DFT results

* LiGaS2(211) in I-42d: r²SCAN+rVV10 surface energy per unit area 0.81 J/m²